First-principles data

[r²SCAN] tetragonal Ga₅PtCo₄ in #83: compression modulus = 183 GPa
[r²SCAN] cubic Si₂₈B₄C₃₁ in #215: compression modulus = 224 GPa
[r²SCAN] liberite (BeLi₂SiO₄): compression modulus = 116 GPa
[r²SCAN] K8Al2O7 in P21/c: compression modulus = 43 GPa